a V_Ge center in the near-interface region of SiO₂-on-Si₀.₇₅Ge₀.₂₅(110) with Si₀.₇₅Ge₀.₂₅ strained in plane to Si (4.8 Å into the Si0.75Ge0.25 from interface 1, at a site bonded to 1 Ge + 3 Si) was studied in HISS (remark: one site in one model; the carrier is trapped on other atoms nearby; the same calculation in HSE06 missed its lab check), where its ε(-1/-2) − E_VBM, Si₀.₇₅Ge₀.₂₅ equals 0.88 eV.